r2SCAN + SOC run on Mg(BH₄)₂ (P4₂nm), holes finished: highest power factor over relaxation time (300 K) = 27 ×10¹⁰ W/(m K² s), highest power factor over relaxation time (600 K) = 32 ×10¹⁰ W/(m K² s), highest power factor over relaxation time (900 K) = 32 ×10¹⁰ W/(m K² s)
r2SCAN run on KNaLaTaO₅ (P4/nmm) finished: highest phonon frequency = 856 cm-1, highest longitudinal phonon frequency at gamma = 856 cm-1, mean phonon frequency = 300 cm-1, Debye temperature of the mean phonon frequency = 575 K, widest phonon gap = 68 cm-1, zero point energy = 55.7 meV/atom
r2SCAN run on calcium zirconium vanadium oxide (CaZrV₂O₈) (I-4m2) finished: refractive indices for light polarised (across c) = 2.018, refractive indices for light polarised (along c) = 2.242
HSE06 + SOC run on Sr₂(SeO₄)F₂ (C2/c), n-type carriers finished: Seebeck coefficient at 300 K (doping 1e+18 per cm³) = -424 μV/K, Seebeck coefficient at 300 K (doping 1e+19 per cm³) = -232 μV/K, Seebeck coefficient at 300 K (doping 1e+20 per cm³) = -80 μV/K
r2SCAN run on Sr₂(Se₂O₅)(SeO₃) (P-1) finished: electron Frohlich coupling = 8.01, hole Frohlich coupling = 11.5, mean longitudinal polar phonon = 38 meV
r2SCAN run on scandium palladium silicide (ScPdSi) (Pnma) finished: superconducting temperature at other mu star (0.10) = 3.8 K, superconducting temperature at other mu star (0.16) = 1.7 K
HSE06 + SOC run on 2H-PbI₂ (P-3m1), holes finished: Seebeck coefficient at 900 K (doping 1e+18 per cm³) = 736 μV/K, Seebeck coefficient at 900 K (doping 1e+19 per cm³) = 539 μV/K, Seebeck coefficient at 900 K (doping 1e+20 per cm³) = 346 μV/K, Seebeck coefficient at 900 K (doping 1e+21 per cm³) = 174 μV/K
r2SCAN + SOC run on Ga₂SeS₂ (Imm2), n-type carriers finished: Seebeck coefficient at 600 K (doping 1e+18 per cm³) = -418 μV/K, Seebeck coefficient at 600 K (doping 1e+19 per cm³) = -232 μV/K, Seebeck coefficient at 600 K (doping 1e+20 per cm³) = -121 μV/K
r2SCAN+U+rVV10 and HSE06 run on CoS₂O₆F₂ (P-3) finished: static permittivity = 4
r2SCAN run on magnesium mercury tin phosphide (MgHgSn₂P₄) (I-4) finished: refractive indices for light polarised (across c) = 3.237, refractive indices for light polarised (along c) = 3.239
HSE06 run on La2CF2 (P-3m1) finished: electronic permittivity = 6.10, refractive index = 2.47, birefringence = 0.585, reflectance below the gap = 0.179, electronic polarisability = 13.7 Å³ per formula unit
r2SCAN run on chalcopyrite BeSnAs2 (I-42d), at 600 K finished: median free path (heat carriers) = 100 nm, median speed (heat carriers) = 2.4 km/s, median lifetime (heat carriers) = 39 ps
r2SCAN + SOC run on rock salt NdSb (remark: The undoped crystal's own electrons and holes change the coefficient by 10 μV/K or more up to 10²¹ per cm³ at 300 K, up to 10²¹ at 600 K and up to 10²¹ at 900 K, and the second set's often at heavier doping and lower temperature too. Those values, of which some even have their sign reversed, hang on the overlap, and on giving electrons and holes the same relaxation time. r2SCAN can close a real gap. In the DFT code and without spin-orbit coupling, HSE06 gives these bands no gap) finished: undoped carriers of each sign (300 K) = 3.9e+20 per cm³, undoped carriers of each sign (600 K) = 4.1e+20 per cm³, undoped carriers of each sign (900 K) = 4.4e+20 per cm³
r2SCAN run on intermetallic Ni₂ZrSn (Fm-3m) finished: plasma energy = 4.0 eV, root mean square Fermi speed = 0.44 ×10⁶ m/s, states of both spins at Fermi level = 0.49 per eV per atom, electron phonon coupling lambda = 0.75, transport electron phonon coupling = 0.79, phonon energy below which half of the transport coupling lies = 7.7 meV
r2SCAN run on scandium nickel silicide (Sc₃Ni₄Si₄) (Immm) finished: plasma energy = 2.8 eV, root mean square Fermi speed = 0.32 ×10⁶ m/s, coupling weighted logarithmic mean phonon energy = 25 meV, coupling weighted root mean square phonon energy = 29 meV, lambda times mean square phonon energy = 220 meV², phonon energy below which half of lambda lies = 23 meV
r2SCAN+U run on double perovskite Ca₂MnWO₆, for T = 600 K finished: lattice thermal conductivity within one 100 nm grain (a) = 2.0 W/(m K), lattice thermal conductivity within one 100 nm grain (b) = 1.9 W/(m K), lattice thermal conductivity within one 100 nm grain (c) = 2.0 W/(m K)